First-principles data

Task: estimate the DFT-r2SCAN result for Pb2ZrSnO6 (space group P4/mmm).
Answer: enthalpy of formation -2.16 eV atom⁻¹

Q: What does PET-OMat-S (machine-learned potential) give for MoIrCo6 (space group P4/mmm)?
A: The enthalpy of formation is 0.05 eV atom⁻¹.

Q: What does optPBE-vdW give for NpIn3 (space group Pm-3m)?
A: The enthalpy of formation is -0.06 eV atom⁻¹.

Task: estimate the DFT-r2SCAN result for ordered Ta0.375Nb0.625N (space group P-6m2) (P-6m2 atomic arrangement with 19% mixed pairs).
Answer: enthalpy of formation -1.37 eV atom⁻¹

Q: What does DFT (LDA) give for HI3 (space group P2_1/m)?
A: The enthalpy of formation is -0.32 eV atom⁻¹.

Task: estimate the MS1 result for Cu3TeF8 (space group C222) (remark: doubtful: it includes the strain energy of another functional's geometry).
Answer: enthalpy of formation -1.40 eV atom⁻¹

Task: estimate the DFT-HSE06 result for Ge2HfCl7F (space group Cm) (remark: doubtful: it includes the strain energy of another functional's geometry).
Answer: enthalpy of formation -1.50 eV atom⁻¹

Task: estimate the r2SCAN+SOC result for AuZnGa2 (space group Cmcm) (remark: doubtful: it includes the strain energy of another functional's geometry).
Answer: enthalpy of formation -0.12 eV atom⁻¹

Q: What does DFT-r2SCAN give for NaAlS2 (space group I-42d)?
A: The enthalpy of formation is -1.43 eV atom⁻¹.

Task: estimate the DFT (LDA) result for Sr4Au3Sb (space group I4/mmm).
Answer: enthalpy of formation -0.80 eV atom⁻¹

Task: estimate the GAM result for Hf2Nb2C3 (space group C2/m) (remark: doubtful: it includes the strain energy of another functional's geometry).
Answer: enthalpy of formation -0.28 eV atom⁻¹

Q: What does DFT (LDA) give for Ti5Cu3Pt2 (space group P3m1) (remark: doubtful: it includes the strain energy of another functional's geometry)?
A: The enthalpy of formation is -0.10 eV atom⁻¹.

Q: What does DFT-r2SCAN give for PtRu5Al6 (space group Cmmm)?
A: The enthalpy of formation is -0.85 eV atom⁻¹.

Task: estimate the PET-MAD-S 1.6 (machine-learned potential) result for Mg4HgSe5 (space group R-3m).
Answer: enthalpy of formation -1.16 eV atom⁻¹

Q: What does SOGGA11 give for Mg5Hf3 (space group I4/mmm)?
A: The enthalpy of formation is 0.19 eV atom⁻¹.

Task: estimate the HSE06+D3(BJ) result for WMo2TiSe8 (space group P3m1).
Answer: enthalpy of formation -0.81 eV atom⁻¹